compound & space group & case & lab value & theory & remark & result \\
\hline
YSc$_2$GaN$_4$ & R3m, No. 160 & neutral Sc antisite on the Y site, 32-atom supercell & - & PBEsol0 & - & calculated maximum bandgap in the neighbourhood of the Fermi energy 2.210 eV; calculated gap between the highest occupied and lowest unoccupied levels 2.210 eV \\
calcite-type sodium nitrate & - & neutral vacant N site, 40-atom supercell & - & GGA-PBEsol & - & average displacement of first-nearest-neighbor atoms away from the defect site -0.362 Å; maximum host-atom displacement 1.064 Å \\
In$_2$NCl & Pmn2$_1$, No. 31 & atomically thin sheet, 2-layer-thick film & - & LDA & - & E$_{vac}$ − E$_{CBM}$ 5.11 eV \\
Hf4CN3 & Pm-3m & neutral Hf vacancy (next to 6 N), 32-atom cell, from the pure elements & - & AM05 & doubtful: it includes the strain energy of another functional's geometry & defect formation enthalpy ΔH$_f$ 3.22 eV \\
Sb$_4$SSe$_2$Te$_3$ & - & atomically thin sheet & - & r²SCAN & doubtful & valence band maximum below the vacuum level 5.36 eV \\
ferroelectric SnPS$_3$ & - & neutral S antisite on the P site (site 2 of 2), 40 atoms per supercell, pure elements as reference & - & GGA-PBE & - & defect formation enthalpy ΔH$_f$ 2.74 eV \\
rhombohedral molybdenum disulphide & - & atomically thin sheet, 3-layer-thick film & MoS2 (P63/mmc): electron affinity 4 eV & rev-vdW-DF2 & doubtful & E$_{vac}$ − E$_{CBM}$ 4.58 eV \\
(11$\bar{2}$0) Ga$_3$AlPAs$_3$ surface & R3m, No. 160 & thickness t = 6.0 Å & - & PET-MAD-S 1.6+D3(BJ) (machine-learned potential) & - & surface energy 0.95 J/m² \\
Ag & Fm-3m & (111) surface, 12.0 Å film & work function 4.5 eV (single crystal, (111) face, 298 K, UPS secondary electron cutoff) & AM05 & - & workfunction 4.42 eV \\
TiAl (titanium aluminide) & Pmmm, No. 47 & (110) face, thickness t = 7.1 Å & - & LDA & - & N(E) within ~0.2 eV of E$_F$ 1.122 states/eV per atom \\
zinc-blende AlAs & F-43m & (110) surface, 16.2 Å film & AlAs (F-43m): electron affinity 3.5 eV (approximate value) & PBEsol+D3(BJ)-ATM & - & E$_{vac}$ − E$_{CBM}$ 4.48 eV \\
Cs2Se & Pnma & (001) surface, 5.3 Å film & - & GGA-PBEsol & - & surface energy 0.12 J/m² \\